With r²SCAN-D4//ωB97X-D3(BJ), we obtain for the gas-phase dissociation ZnMe2(py) → ZnMe2 + pyridine (py: pyridine) (remark: not checked against measurements) a bond dissociation energy at 0 K of 0.40 eV. Calculations on the gas-phase dissociation SiF3(OMe) → SiF3 + OCH3 with PBE0-D3(BJ)//ωB97X-D3(BJ) (remark: not checked against measurements) yield a bond dissociation energy at 0 K of 5.08 eV. Calculations on the gas-phase dissociation IrH(CO)3 → IrH(CO)2 + CO with CCSD(T)//ωB97X-D3(BJ) (remark: not checked against measurements) yield a bond dissociation energy at 0 K of 1.88 eV. Calculations on the gas-phase dissociation Rh(Me-amd)(CO)2 → Rh(CO)2 + Me-amd (Me-amd: N,N'-dimethylacetamidinato) with B2GP-PLYP-D3(BJ)//ωB97X-D3(BJ) (remark: not checked against measurements) yield a bond dissociation energy at 0 K of 4.14 eV. With CCSD(T)//ωB97X-D3(BJ), we obtain for the gas-phase dissociation AlH3(NEtMe2) → AlH2(NEtMe2) + H (remark: not checked against measurements) a bond dissociation energy at 0 K of 3.75 eV. With PBE0-D3(BJ)//ωB97X-D3(BJ), we obtain for the gas-phase dissociation InCl2(dmp) → InCl(dmp) + Cl (dmp: 3-dimethylaminopropyl) (remark: not checked against measurements) a bond dissociation energy at 0 K of 4.16 eV. With PBE0-D3(BJ)//ωB97X-D3(BJ), we obtain for the unimolecular decomposition of AsO2I(g) to AsOI(g) and O(g) (remark: not checked against measurements) a bond dissociation energy at 0 K of 2.92 eV. Calculations on the gas-phase dissociation SiH(NMe2)2 → SiH(NMe2) + NMe2 with PBE0-D3(BJ)//ωB97X-D3(BJ) (remark: not checked against measurements) yield a bond dissociation energy at 0 K of 2.25 eV.